Crystal	Space group	Case	Method	Result
Zr3In2S6	C2/m	-2.25% biaxial strain in the (010) plane	r2SCAN	density of states within about 0.4 eV of the Fermi level 0.372 states/eV per atom; energy relative to the unstrained cell 7.622 meV/atom; mean in-plane stress, positive in tension -2.285 GPa
Ti6ZrHfN8	Fmmm	+4.5% shear deformation between [100] and [010]	revTPSS	density of states within about 0.4 eV of the Fermi level 0.400 states/eV per atom